{"compound": "ZrO2(210) (polar orthorhombic hafnia structure) with a Ni(001) overlayer", "method": "r2SCAN+rVV10", "interfacial separation [Å]": 1.48}
{"compound": "trigonal Si3N4(10-10) with a monoclinic TaAs2(100) overlayer", "method": "r2SCAN+rVV10", "smallest cross-interface atomic separation [Å]": 1.83, "interface dipole potential step ΔV [eV]": -1.44}
{"compound": "tetragonal CuGaS2(110) with a fluorite CaF2(110) overlayer", "method": "r2SCAN+rVV10", "work of separation [J m-2]": 0.790, "smallest cross-interface atomic separation [Å]": 1.91, "interface dipole potential step ΔV [eV]": -2.15}
{"compound": "cubic BaZrO3(110)/tetragonal Th2N2Te(103) heterojunction", "method": "r2SCAN+rVV10 with HSE06 band edges", "valence band step from Th2N2Te to BaZrO3 [eV]": -2.91, "conduction band step from Th2N2Te to BaZrO3 [eV]": -0.281}
{"compound": "Ca(OH)2/PdS2 vdW heterojunction", "method": "r2SCAN+rVV10 with HSE06 band edges", "conduction band step from PdS2 to Ca(OH)2 [eV]": 2.93}
{"compound": "tetragonal AlInAs2(001) [zincblende (100)] with a cubic YMg(100) overlayer", "method": "r2SCAN+rVV10", "remark": "this method failed a lab check: work of separation", "work of separation [J m-2]": 2.50}
{"compound": "chalcopyrite CuAlTe2(110) with a bcc Ra(110) overlayer", "method": "r2SCAN+rVV10", "smallest cross-interface atomic separation [Å]": 3.32, "interface dipole potential step ΔV [eV]": -1.54}
{"compound": "ZrNI/GeBi2Te4 vdW heterojunction", "method": "HSE06 with r2SCAN's spin-orbit shift", "theoretical bandgap of ZrNI [eV]": 1.17}
{"compound": "rhombohedral Sb2Te3(0001) with a cubic CoSi2(111) overlayer", "method": "r2SCAN+rVV10", "smallest cross-interface atomic separation [Å]": 2.66, "interface dipole potential step ΔV [eV]": 0.804}
{"compound": "trigonal SiO2(10-10) with a cubic GaSb(110) overlayer, lattice match 3", "method": "r2SCAN+rVV10", "smallest cross-interface atomic separation [Å]": 1.84}
{"compound": "β-Mo2N(001) on a rhombohedral AgScO2(01-12) substrate", "method": "r2SCAN+rVV10 with HSE06 band edges", "remark": "this method failed a lab check: a barrier's change between two metals on one substrate", "barrier height ΦBn [eV]": 1.01, "barrier height ΦBp [eV]": 2.51}
{"compound": "SnSe(100) [Pnma] with an orthorhombic TiSi(001) overlayer", "method": "r2SCAN+rVV10", "remark": "this method failed a lab check: work of separation", "work of separation [J m-2]": 0.884}
{"compound": "monolayer WSSe (S side down) on Al(111)", "method": "r2SCAN+rVV10", "energy per unit area to separate the interface into unrelaxed slabs [J m-2]": 0.387, "interfacial spacing [Å]": 3.27, "contact work function [eV]": 4.19, "change in E_vac after adding the 2D layer [eV]": -0.414}
{"compound": "cubic FeRh(100) with a hexagonal Ti(10-10) overlayer", "method": "r2SCAN+rVV10", "smallest cross-interface atomic separation [Å]": 2.46}
{"compound": "orthorhombic SiSe", "space_group": "Pnma", "method": "hybrid DFT (HSE06)", "theoretical VBM–CBM gap [eV]": 0.41}
{"compound": "cubic InAs(110) with a hexagonal NiAs(10-10) overlayer", "method": "r2SCAN+rVV10", "remark": "this method failed a lab check: work of separation", "work of separation [J m-2]": 0.827}